Simulation summary

Task: estimate the r²SCAN+rVV10 result for an unsupported 10-cation-layer (111) slab cleaved from ferroelectric o-HfO2 (Pca21) (P along c, adsorption of 1 OH⁻ on the P+ surface and 1 H⁺ on the P− surface per 45 Å²) (remark: not checked against measurements).
Answer: cation-plane spacing d(7–8), numbered inwards from the face at the positive end of the polarisation 2.938 Å, cation-plane spacing d(8–9), numbered inwards from the face at the positive end of the polarisation 2.943 Å and cation-plane spacing d(9–10), numbered inwards from the face at the positive end of the polarisation 2.927 Å